Compound & Symmetry & Functional & Mean atomic volume [Å³ per atom] \\
\hline
Mg$_{2}$LaCdP$_{3}$ & P6$_{3}$/mmc, hexagonal & r²SCAN+SOC & 24.0 \\